Computed values

A surface Al atom (bonded to F and 3 O, and to N of the adsorbate; 1.5 Å below the adsorbate-free surface's top heavy atom) beside intact adsorbed SiH3(NiPr2) on amorphous Al2O3 with 7.2 F per nm² (coverage 0.90 per nm²) was studied in r²SCAN ΔSCF on r²SCAN+rVV10 geometries (remark: its lab check passed, but had no case like this; one small patch, and a learned potential made the glass; the surface is metastable, as it has a lower form; a bond of the surface opens), where its binding energy offset of the aluminum 2p3/2 photoemission peak from the substrate's own peak equals 0.72 eV, its initial-state contribution to the Al 2p3/2 core-level shift relative to the substrate peak equals 0.82 eV and its ΔBE_final(Al 2p3/2) vs. substrate peak equals -0.10 eV.